Simulation summary

Formula & Case & Method & C-Br distance (forming bond) [Å] & C-Br Mayer bond order (forming bond) \\
\hline
transition state of the gas-phase reaction MoO2Br2 + Si(OCH3)(OSiH3)3 → MoO2(OSi(OSiH3)3)Br + CH3Br & singlet path; second reactant: a molecular model of a methoxy group; surface modeled: silica & ωB97X-D3(BJ) & 2.66 & 0.42 \\